Simulation summary

crystal	space group	functional	result
C7H8N2O3	Pnma	r²SCAN+rVV10	nearest neighbours (H–N) 1.01 Å; nearest neighbours (C–H) 1.08 Å; nearest neighbours (O–N) 1.24 Å; nearest neighbours (C–N) 1.34 Å; nearest neighbours (C–O) 1.36 Å
LaMgPd2	Pmmn, orthorhombic	r2SCAN	interband ε2 (3 eV) 11; interband ε2 (5 eV) 5.8
LiBiCdF6	P-31c, trigonal	r2SCAN	field gradient Vzz (Li) -0.04 ×10²¹ V/m²; field gradient's asymmetry (Li) 0.00; quadrupole coupling size (Li) 0.039 MHz; highest NQR line (Li) 0.019 MHz; field gradient Vzz (Bi) -3.27 ×10²¹ V/m²; field gradient's asymmetry (Bi) 0.00
ZnGeSe2	P3m1, trigonal	r²SCAN+rVV10	electrons per atom (filled shells, Zn 3d) 10; band centre from the valence band top (filled shells, Zn 3d) -7.05 eV; electrons per atom (filled shells, Ge 4s) 1.9; band centre from the valence band top (filled shells, Ge 4s) -6.90 eV; electrons per atom (filled shells, Ge 4p) 1.9; electrons per atom (filled shells, Se 4p) 4.8
TbBi	Fm-3m	r²SCAN+rVV10	nearest neighbours (Tb–Bi) 3.15 Å
Ca2YScSe4	P2/m	r2SCAN	unscreened plasma energy of free electrons 3.99 eV; least unscreened plasma energy over polarisations 3.21 eV; lowest plasmon 1.94 eV; width of clear window above plasmon 0.00 eV; sunlight absorbed by an opaque piece 60 %; daylight through a 10 nm film 86 %
Ca2Au12Zn5	R-3m	r2SCAN	mean Bader charge (Ca) 1.52 e; mean Bader charge (Au) -0.46 e; mean Bader charge (Zn) 0.49 e
Hf2CuAs4	P-4m2, tetragonal	r2SCAN	elastic constant (C11) 215 GPa; elastic constant (C12) 86.2 GPa; elastic constant (C13) 84.1 GPa; elastic constant (C33) 136 GPa; elastic constant (C44) 63.3 GPa; elastic constant (C66) 75.3 GPa
MnInTeO6	Pc, monoclinic	r²SCAN+U	mean Bader charge (Mn) 1.91 e; mean Bader charge (In) 2.05 e; mean Bader charge (Te) 3.44 e; mean Bader charge (O) -1.23 e
La8As4PSe3	R-3m	r²SCAN+rVV10	mean Bader basin volume (La) 23.0 Å³; mean Bader basin volume (As) 34.9 Å³; mean Bader basin volume (P) 33.9 Å³; mean Bader basin volume (Se) 33.7 Å³
CsBaNbO4	P21/m, monoclinic	r²SCAN+rVV10	calculated least direct gap 4.95 eV
LaCo2GeSi	I4mm	r2SCAN	nearest neighbours (Co–Si) 2.28 Å; nearest neighbours (Co–Ge) 2.36 Å; nearest neighbours (La–Ge) 3.20 Å